DFT results

amorphous Ga-Zn oxide (Ga:Zn = 1:5), Zn atom (with a share of the trapped electrons; neighbours O at 1.99, 2.01 and 2.13 Å; nearest metal Zn at 2.48 Å; 1.72 Å from the defect) at an O vacancy holding one H (charge -1; as H on metal; the missing O was bonded to 4 Zn; nearest metals Zn at 1.6 Å, Zn at 1.7 Å, Zn at 1.7 Å, Zn at 2.2 Å and Zn at 3.5 Å); DFT-r2SCAN (remark: not checked against measurements; a learned potential made the glass; metals trap two of the electrons, and in HSE06 such forms are almost never as stable as charge +1; without the cell's charged background, about 0.2 eV higher per unit of positive charge; with the core hole its sign may differ); initial-state chemical shift of the Zn 1s binding energy from its mean in the defect-free film: 0.88 eV; defect-induced initial-state shift in the Zn 1s binding energy of the same atom: 0.62 eV